Relaxed structures from a DFT study of P on N's site at the threading screw (c-type) dislocation in AlN (P63mc)

They can include metastable forms and reference structures, such as a clean host or a free molecule. Learned potentials proposed many of the starting structures, and made any amorphous part.

The defect in the dipole's cell (Al336N335P), relaxed in r2SCAN:
672
Lattice="17.0646 -18.8737 2.4891 20.2065 18.8737 -2.4891 0 0 9.9566" pbc="T T T"
N 26.656 11.689 -1.417
N 17.398 11.666 -1.285
N 20.478 11.691 -1.18
N 23.568 11.699 -1.227
N 15.863 14.334 -1.223
Al 14.243 9.865 -0.98
N 18.938 14.395 -1.039
N 22.029 14.403 -1.016
Al 26.676 9.886 -0.884
Al 15.803 7.211 -0.811
Al 25.11 7.201 -0.78
Al 15.819 12.528 -0.759
Al 18.9 7.184 -0.65
Al 17.363 9.871 -0.737
Al 23.568 9.893 -0.694
Al 25.133 12.583 -0.666
N 20.473 17.103 -0.742
Al 17.34 4.498 -0.569
Al 23.547 4.507 -0.584
Al 22.003 7.196 -0.642
Al 20.463 9.885 -0.642
Al 18.922 12.573 -0.577
Al 22.026 12.583 -0.55
Al 20.442 4.496 -0.502
Al 17.371 15.252 -0.423
Al 20.478 15.271 -0.338
N 34.356 1.796 -0.191
N 4.91 4.513 -0.089
Al 1.805 0.886 0.127
Al 4.902 0.889 0.113
N 7.976 4.627 0.111
Al 14.106 -0.924 0.185
Al 35.961 0.876 0.194
N 31.157 1.812 0.23
N 9.332 2.088 0.187
N 32.827 4.499 0.235
Al 7.944 0.935 0.265
N 27.993 -2.096 0.385
Al 32.807 0.864 0.376
N 9.596 7.222 0.42
Al 15.765 -3.584 0.478
Al 25.069 -3.592 0.473
Al 6.453 3.605 0.498
N 11.071 -4.504 0.6
N 11.154 4.514 0.598
N 29.715 4.526 0.647
N 11.16 9.913 0.576
Al 29.734 -1.252 0.711
Al 11.059 1.51 0.682
N 29.854 -4.581 0.768
Al 12.667 -3.529 0.819
Al 7.977 6.362 0.823
N 12.707 7.213 0.778
Al 26.587 -6.356 0.935
Al 28.134 -3.889 0.911
Al 31.307 3.583 0.942
Al 9.444 3.784 0.896
N 28.186 7.207 0.851
N 14.263 9.9 0.919
N 28.095 1.889 1.022
N 12.867 1.967 1.036
N 26.638 9.887 1.016
N 7.991 -4.48 1.062
N 26.591 4.544 1.059
N 14.274 4.557 1.097
N 15.814 7.209 1.088
N 25.072 7.212 1.118
N 15.836 12.579 1.131
Al 11.137 -6.287 1.177
N 9.578 -1.726 1.232
Al 11.114 6.314 1.183
N 18.896 7.182 1.248
N 17.37 9.89 1.159
N 23.544 9.906 1.206
N 25.103 12.603 1.236
Al 9.577 -8.99 1.313
N 17.334 4.473 1.329
N 23.503 4.513 1.313
Al 29.775 6.302 1.259
N 21.981 7.2 1.257
Al 12.673 9.004 1.349
N 20.454 9.897 1.257
N 18.925 12.598 1.321
N 22.012 12.604 1.349
Al 29.766 -6.341 1.362
N 4.919 -4.471 1.362
N 31.396 -1.905 1.356
Al 29.649 1.02 1.406
N 25.011 1.845 1.427
N 20.423 4.481 1.398
Al 9.577 -3.61 1.515
N 6.442 -1.769 1.544
Al 28.18 3.679 1.476
Al 28.225 8.991 1.453
Al 14.236 11.691 1.528
N 17.39 15.296 1.47
Al 8.028 -6.296 1.553
N 15.756 1.748 1.563
N 18.859 1.77 1.631
N 21.954 1.786 1.603
Al 12.697 3.687 1.562
Al 14.232 6.345 1.585
Al 26.65 6.33 1.599
Al 15.793 9.001 1.646
N 20.476 15.301 1.559
N 3.366 -1.767 1.698
N 34.43 -1.772 1.722
Al 25.108 8.997 1.704
Al 26.664 11.657 1.666
Al 31.333 -3.685 1.769
Al 17.332 6.293 1.81
Al 23.54 6.315 1.821
Al 18.902 8.982 1.811
Al 22.005 8.995 1.83
Al 17.364 11.67 1.794
Al 15.816 14.344 1.835
Al 6.484 -3.604 1.929
N 20.387 -0.923 1.921
N 23.442 -0.909 1.88
N 26.361 -0.791 1.892
Al 15.763 3.605 1.904
Al 25.07 3.653 1.864
Al 20.44 6.294 1.891
Al 20.466 11.681 1.898
Al 23.569 11.687 1.853
N 17.283 -0.933 1.962
N 1.797 0.926 2.028
N 4.903 0.936 2.019
Al 26.543 1.02 2.043
Al 18.872 3.599 2.045
Al 21.977 3.61 2.03
Al 18.921 14.368 2.039
Al 3.378 -3.598 2.103
N 14.082 -0.978 2.105
N 35.945 0.922 2.093
N 7.948 0.951 2.13
Al 22.026 14.376 2.062
N 18.865 -3.617 2.229
N 21.983 -3.613 2.23
Al 7.891 -0.877 2.238
Al 10.671 -0.697 2.218
Al 14.127 0.945 2.177
Al 23.51 0.931 2.242
Al 17.302 0.908 2.309
Al 20.412 0.911 2.31
N 32.774 0.927 2.275
Al 20.483 17.066 2.334
N 18.861 -14.378 2.357
N 20.428 -6.297 2.423
N 15.748 -3.622 2.373
N 25.105 -3.59 2.368
Al 27.826 -1.801 2.429
Al 32.822 -0.97 2.391
Al 1.817 -0.908 2.417
Al 4.907 -0.906 2.36
Al 35.979 -0.919 2.446
N 6.47 3.63 2.404
N 15.735 -14.387 2.459
N 17.308 -11.696 2.528
N 20.422 -11.677 2.497
N 18.87 -8.993 2.52
N 17.315 -6.306 2.48
N 23.551 -6.287 2.525
N 10.978 1.02 2.453
N 23.521 -11.634 2.619
N 15.762 -9.011 2.633
N 21.981 -8.97 2.556
Al 18.848 -1.784 2.626
Al 21.934 -1.775 2.608
Al 24.946 -1.74 2.64
N 14.194 -11.689 2.704
N 14.209 -6.343 2.684
N 12.638 -3.681 2.725
Al 15.729 -1.771 2.708
Al 3.353 1.786 2.703
N 8.022 6.34 2.723
N 25.104 -8.973 2.753
N 26.658 -6.282 2.839
N 28.205 -3.63 2.762
Al 6.435 1.794 2.793
N 31.268 3.621 2.843
N 9.547 3.71 2.755
Al 17.314 -15.298 2.911
Al 20.42 -15.291 2.879
N 12.646 -8.996 2.886
Al 17.325 -4.483 2.947
Al 20.428 -4.476 2.881
Al 34.389 1.749 2.865
Al 18.873 -12.597 3.05
N 11.084 -11.677 2.997
Al 23.545 -4.459 2.963
Al 4.904 4.493 2.986
Al 14.204 -15.309 3.086
Al 21.969 -12.578 3.095
Al 17.331 -9.904 3.149
Al 20.427 -9.882 3.112
Al 18.881 -7.185 3.061
Al 21.981 -7.164 3.089
N 11.09 -6.303 3.078
Al 9.488 1.865 3.059
N 11.154 6.29 3.083
Al 15.769 -12.605 3.153
Al 23.516 -9.855 3.234
N 9.541 -8.987 3.211
Al 15.79 -7.212 3.188
Al 14.242 -4.542 3.167
Al 7.972 4.536 3.242
N 29.74 6.302 3.16
N 12.711 8.983 3.249
Al 14.228 -9.901 3.329
Al 25.075 -7.169 3.296
N 29.789 -6.244 3.259
Al 26.647 -4.453 3.297
Al 12.723 -1.96 3.313
N 29.619 1.037 3.333
Al 32.874 4.493 3.296
Al 12.668 -12.593 3.395
N 9.432 -3.718 3.385
Al 31.347 1.854 3.362
N 28.128 3.686 3.372
N 28.198 8.993 3.353
N 14.29 11.673 3.42
Al 26.635 -9.86 3.496
Al 12.683 -7.205 3.475
N 7.967 -6.324 3.453
N 12.661 3.53 3.458
N 14.245 6.276 3.479
N 26.62 6.33 3.498
Al 9.563 7.208 3.489
N 15.818 8.973 3.542
Al 11.127 -9.894 3.62
Al 28.193 -7.166 3.636
N 25.091 9.001 3.603
N 26.647 11.675 3.566
Al 11.106 -4.516 3.666
N 31.369 -3.562 3.667
Al 11.07 4.507 3.696
Al 29.757 4.518 3.732
N 17.347 6.267 3.708
N 23.527 6.305 3.721
N 18.918 8.971 3.709
N 22.004 8.994 3.73
Al 11.126 9.903 3.658
N 17.396 11.665 3.688
N 15.887 14.351 3.719
Al 9.574 -7.207 3.836
N 6.442 -3.569 3.839
N 10.966 -1.36 3.808
N 15.776 3.562 3.795
N 25.041 3.638 3.768
N 20.443 6.277 3.791
N 20.477 11.691 3.798
N 23.565 11.703 3.752
Al 29.694 -4.434 3.873
N 26.5 1.019 3.9
N 18.874 3.573 3.943
N 21.968 3.585 3.931
Al 12.661 7.196 3.867
Al 28.218 7.205 3.927
N 18.946 14.39 3.94
N 3.357 -3.568 4.002
Al 14.237 9.878 3.992
N 22.034 14.405 3.963
N 28.198 -1.244 4.13
N 7.911 -0.859 4.084
N 14.113 0.864 4.091
N 23.495 0.894 4.145
Al 28.042 1.971 4.083
Al 26.669 9.88 4.1
Al 7.98 -4.59 4.179
Al 9.293 -2.05 4.211
N 17.293 0.874 4.202
N 20.405 0.88 4.209
Al 12.445 1.764 4.247
Al 14.192 4.488 4.151
Al 26.619 4.566 4.152
Al 15.777 7.185 4.164
Al 25.094 7.217 4.2
Al 17.354 9.866 4.236
Al 15.823 12.543 4.203
N 20.498 17.104 4.234
N 1.816 -0.875 4.314
N 4.893 -0.871 4.259
N 32.941 -0.864 4.292
N 36.004 -0.874 4.339
P 29.595 -0.438 4.348
Al 18.887 7.182 4.325
Al 21.99 7.204 4.337
Al 20.456 9.885 4.335
Al 23.562 9.898 4.285
Al 25.132 12.585 4.313
Al 4.918 -4.499 4.442
Al 17.307 4.49 4.405
Al 23.519 4.532 4.398
Al 18.921 12.569 4.399
Al 22.025 12.585 4.428
N 18.874 -1.816 4.524
N 21.973 -1.808 4.505
N 25.07 -1.792 4.501
Al 20.423 4.499 4.476
Al 31.438 -1.865 4.606
N 15.794 -1.829 4.603
N 3.375 1.812 4.604
Al 15.697 1.801 4.584
Al 25.03 1.885 4.557
Al 17.388 15.253 4.551
Al 20.487 15.272 4.637
Al 6.445 -1.803 4.683
N 6.515 1.815 4.694
Al 18.85 1.806 4.702
Al 21.96 1.814 4.683
N 17.306 -15.267 4.811
N 20.423 -15.259 4.78
N 17.33 -4.514 4.847
N 20.448 -4.498 4.782
Al 3.366 -1.805 4.784
Al 34.459 -1.818 4.782
N 34.395 1.809 4.769
N 23.602 -4.479 4.867
Al 26.583 -0.734 4.862
N 9.695 1.865 4.916
N 4.932 4.502 4.888
N 14.183 -15.281 4.983
N 18.874 -12.58 4.95
N 21.986 -12.562 4.996
N 17.327 -9.905 5.049
N 20.439 -9.879 5.014
N 18.887 -7.197 4.962
N 22.009 -7.174 4.991
Al 17.337 -0.885 5.034
Al 20.424 -0.883 5.004
Al 23.523 -0.868 4.993
N 15.755 -12.59 5.054
N 23.55 -9.857 5.133
N 15.788 -7.239 5.087
N 14.267 -4.622 5.062
N 12.912 -2.081 5.146
Al 1.818 0.887 5.105
Al 4.935 0.886 5.102
N 8.051 4.522 5.132
Al 17.308 -17.096 5.225
N 14.207 -9.898 5.23
N 25.136 -7.164 5.19
N 26.81 -4.4 5.216
Al 14.302 -0.928 5.214
Al 8.127 0.928 5.194
Al 35.979 0.88 5.171
N 31.345 1.927 5.223
N 32.856 4.536 5.197
N 12.643 -12.578 5.292
Al 18.89 -3.581 5.307
Al 22.005 -3.571 5.302
Al 18.869 -14.396 5.434
N 26.673 -9.871 5.394
N 12.653 -7.214 5.377
Al 15.792 -3.599 5.439
Al 32.889 0.889 5.381
N 9.607 7.199 5.387
Al 15.761 -14.407 5.535
N 11.096 -9.894 5.52
N 28.252 -7.181 5.53
Al 20.439 -6.273 5.501
Al 25.146 -3.525 5.461
Al 6.474 3.586 5.492
Al 17.326 -11.704 5.606
Al 20.424 -11.683 5.575
Al 18.882 -8.987 5.597
Al 21.98 -8.963 5.636
Al 17.341 -6.292 5.554
Al 23.55 -6.254 5.609
N 11.093 -4.508 5.564
N 11.173 4.506 5.589
N 29.728 4.516 5.635
N 11.159 9.875 5.557
Al 23.513 -11.656 5.705
Al 15.792 -9.014 5.714
N 9.545 -7.201 5.736
Al 11.189 -1.497 5.654
Al 14.226 -11.696 5.78
Al 25.089 -8.962 5.826
Al 14.271 -6.354 5.778
N 29.85 -4.471 5.784
Al 9.575 3.536 5.816
Al 8.014 6.301 5.793
N 12.704 7.187 5.764
N 28.188 7.213 5.827
Al 26.669 -6.237 5.884
Al 12.803 -3.777 5.852
N 28.033 1.949 5.931
N 14.281 9.847 5.891
Al 12.681 -9.002 5.964
N 9.381 -1.959 6.022
Al 29.729 1.289 6.004
Al 31.37 3.659 5.96
N 14.261 4.483 6.034
N 26.65 9.907 5.999
Al 11.124 -11.685 6.079
Al 11.136 -6.305 6.143
N 7.977 -4.549 6.083
N 26.594 4.558 6.052
N 15.813 7.173 6.059
N 25.076 7.22 6.1
N 17.384 9.855 6.135
N 15.879 12.499 6.103
Al 28.329 -3.471 6.214
N 12.674 1.736 6.194
Al 11.11 6.287 6.172
Al 29.775 6.305 6.236
N 18.902 7.171 6.226
N 21.988 7.196 6.237
N 20.462 9.891 6.236
N 23.551 9.91 6.185
N 25.117 12.613 6.211
Al 9.579 -8.994 6.289
Al 29.767 -6.289 6.318
N 4.918 -4.465 6.341
N 17.337 4.47 6.307
N 23.517 4.501 6.298
Al 12.678 8.978 6.324
N 18.939 12.585 6.3
N 22.023 12.605 6.327
N 20.431 4.475 6.377
Al 28.231 8.999 6.432
Al 9.554 -3.678 6.542
N 31.522 -1.798 6.491
N 15.803 1.773 6.488
N 25.053 1.812 6.459
Al 12.673 3.617 6.488
Al 28.17 3.682 6.493
Al 14.228 6.294 6.538
Al 14.276 11.615 6.506
N 17.418 15.275 6.458
N 20.495 15.3 6.535
Al 8.022 -6.338 6.556
N 6.492 -1.74 6.578
N 18.878 1.769 6.603
N 21.971 1.774 6.584
Al 26.653 6.339 6.586
Al 15.803 8.964 6.62
Al 26.689 11.69 6.644
Al 31.393 -3.652 6.734
N 3.386 -1.762 6.685
N 34.499 -1.778 6.684
N 26.523 -0.893 6.71
Al 25.116 9.007 6.684
Al 17.338 6.284 6.788
Al 23.549 6.309 6.801
Al 18.915 8.966 6.79
Al 22.014 8.992 6.808
Al 17.396 11.625 6.773
Al 23.583 11.693 6.83
Al 15.908 14.229 6.835
Al 6.491 -3.599 6.909
N 17.331 -0.934 6.939
N 20.42 -0.928 6.903
N 23.508 -0.938 6.886
Al 15.771 3.606 6.882
Al 25.089 3.633 6.856
Al 20.448 6.287 6.87
Al 20.481 11.676 6.877
N 1.818 0.928 7.006
N 4.944 0.937 6.997
Al 26.624 0.896 7.009
Al 18.881 3.597 7.02
Al 21.988 3.601 7.01
Al 18.951 14.357 7.018
Al 22.045 14.377 7.04
N 17.314 -17.065 7.126
Al 3.384 -3.595 7.085
N 14.297 -0.94 7.078
N 35.969 0.927 7.074
N 8.152 0.984 7.114
N 18.881 -3.619 7.208
N 21.996 -3.623 7.201
Al 8.125 -0.941 7.184
Al 29.992 -0.949 7.178
Al 11.56 0.726 7.179
Al 14.349 0.886 7.187
Al 23.535 0.909 7.225
N 18.872 -14.379 7.335
N 15.773 -3.626 7.345
Al 4.947 -0.903 7.343
Al 17.34 0.907 7.282
Al 20.431 0.906 7.289
N 32.862 0.927 7.264
Al 20.506 17.063 7.315
N 15.749 -14.38 7.436
N 20.433 -6.303 7.401
N 25.138 -3.637 7.359
N 11.276 -0.993 7.414
Al 1.839 -0.906 7.397
Al 32.985 -0.924 7.399
Al 36.021 -0.915 7.425
N 6.49 3.624 7.388
N 17.314 -11.694 7.507
N 20.43 -11.684 7.476
N 18.874 -8.997 7.498
N 21.986 -8.985 7.535
N 17.323 -6.311 7.456
N 23.551 -6.301 7.508
N 23.54 -11.674 7.601
N 15.767 -9.007 7.614
Al 18.879 -1.787 7.608
Al 21.972 -1.787 7.583
Al 25.116 -1.744 7.578
N 14.203 -11.677 7.681
N 25.1 -9.009 7.722
N 14.225 -6.332 7.679
N 12.698 -3.699 7.71
Al 15.805 -1.789 7.73
Al 3.377 1.786 7.677
Al 6.505 1.775 7.728
N 9.602 3.688 7.721
N 8.033 6.344 7.685
N 26.654 -6.374 7.769
N 29.748 0.928 7.785
N 31.302 3.604 7.85
Al 17.324 -15.297 7.889
Al 20.432 -15.293 7.857
N 12.648 -8.989 7.864
Al 17.338 -4.491 7.922
Al 20.437 -4.481 7.858
Al 23.546 -4.467 7.937
Al 34.418 1.77 7.861
Al 18.878 -12.598 8.029
N 11.089 -11.671 7.98
Al 18.885 -7.189 8.04
N 11.096 -6.279 8.044
Al 12.758 -1.853 8.009
Al 4.914 4.483 7.968
Al 14.22 -15.296 8.056
Al 15.774 -12.6 8.131
Al 21.977 -12.592 8.076
Al 17.334 -9.903 8.129
Al 20.429 -9.888 8.091
Al 21.981 -7.176 8.068
N 28.28 -3.938 8.062
N 11.157 6.306 8.074
N 29.738 6.283 8.134
Al 23.52 -9.887 8.208
N 9.545 -8.97 8.191
Al 15.798 -7.21 8.175
N 29.837 -6.392 8.213
Al 14.273 -4.527 8.194
Al 7.999 4.545 8.171
N 12.714 8.986 8.225
Al 14.232 -9.893 8.31
Al 25.068 -7.215 8.255
Al 26.587 -4.604 8.283
Al 31.293 1.768 8.264
Al 9.514 1.966 8.309
Al 32.886 4.483 8.295
N 28.2 8.987 8.331
Al 12.683 -12.574 8.377
Al 12.686 -7.197 8.448
N 9.589 -3.516 8.439
N 28.175 3.562 8.386
N 12.813 3.725 8.359
N 14.286 6.329 8.44
N 14.292 11.649 8.409
Al 26.632 -9.888 8.472
N 8.008 -6.266 8.451
Al 28.446 -2.201 8.497
N 26.639 6.294 8.482
Al 9.563 7.204 8.473
N 15.832 8.984 8.521
Al 11.128 -9.887 8.602
Al 28.195 -7.208 8.607
N 31.512 -3.803 8.589
N 25.1 8.994 8.581
Al 11.122 9.885 8.632
Al 11.181 -4.497 8.663
N 25.08 3.585 8.749
Al 11.14 4.518 8.654
Al 29.774 4.49 8.708
N 17.362 6.273 8.691
N 23.542 6.287 8.698
N 18.924 8.972 8.69
N 22.011 8.989 8.708
Al 9.592 -7.189 8.827
N 6.475 -3.555 8.799
N 11.271 1.373 8.782
N 15.808 3.574 8.792
N 20.454 6.274 8.769
Al 12.677 7.206 8.834
Al 29.881 -4.659 8.862
N 30.059 -1.481 8.915
N 26.648 0.814 8.934
N 18.896 3.571 8.92
N 21.987 3.576 8.908
Al 28.224 7.194 8.909
N 3.379 -3.567 8.983
N 14.328 0.866 9.036
Al 28.285 1.754 9.033
Al 8.064 -4.48 9.136
N 8.139 -0.859 9.097
N 23.53 0.874 9.12
Al 26.66 4.507 9.125
Al 14.273 4.592 9.15
Al 9.82 -1.754 9.245
N 4.953 -0.869 9.235
N 17.35 0.873 9.181
N 20.432 0.876 9.188
Al 12.95 2.056 9.18
N 1.84 -0.876 9.295
N 32.999 -0.902 9.274
N 36.029 -0.879 9.322
Al 4.951 -4.488 9.417
Al 31.644 -2.124 9.433
N 18.846 -1.816 9.508
N 21.952 -1.823 9.478
N 25.055 -1.843 9.488
Al 25.112 1.817 9.496
Al 6.557 -1.795 9.596
N 15.713 -1.814 9.632
N 3.352 1.815 9.577
N 6.442 1.832 9.624
Al 15.804 1.806 9.623
Al 18.887 1.805 9.688
Al 21.991 1.808 9.66
N 17.315 -15.264 9.789
N 20.433 -15.26 9.756
N 17.3 -4.507 9.825
N 20.421 -4.502 9.76
N 23.537 -4.507 9.84
Al 3.405 -1.803 9.754
Al 34.504 -1.832 9.785
N 18.873 -12.579 9.929
N 18.87 -7.196 9.941
N 12.533 -1.861 9.866
Al 23.503 -0.886 9.94
N 14.198 -15.271 9.957
N 15.756 -12.584 10.032
N 21.985 -12.573 9.976
N 17.318 -9.896 10.029
N 20.43 -9.884 9.992
N 21.985 -7.187 9.968
Al 17.298 -0.883 10.024
Al 20.409 -0.887 9.979
Al 26.523 -0.878 10.013
N 23.533 -9.879 10.107
N 15.76 -7.209 10.072
N 14.185 -4.522 10.085
Al 17.325 -17.092 10.204
N 14.202 -9.894 10.209
N 25.083 -7.235 10.159
N 26.577 -4.646 10.16
N 12.646 -12.584 10.277
N 12.638 -7.204 10.346
Al 18.868 -3.581 10.286
Al 21.972 -3.579 10.284
Al 18.876 -14.395 10.412
N 26.663 -9.883 10.375
Al 15.769 -14.4 10.513
N 11.093 -9.895 10.5
N 28.225 -7.203 10.518
Al 17.326 -6.284 10.537
Al 20.424 -6.276 10.479
Al 17.325 -11.698 10.584
Al 20.423 -11.687 10.553
Al 18.875 -8.986 10.576
Al 21.971 -8.972 10.612
Al 23.526 -6.278 10.579
Al 23.513 -11.668 10.676
Al 15.78 -8.997 10.692
N 9.548 -7.194 10.723
Al 14.226 -11.694 10.761
Al 25.065 -8.998 10.807
Al 14.228 -6.3 10.75
Al 12.677 -8.993 10.942
Al 11.121 -11.691 11.054
N 17.298 -17.066 12.106
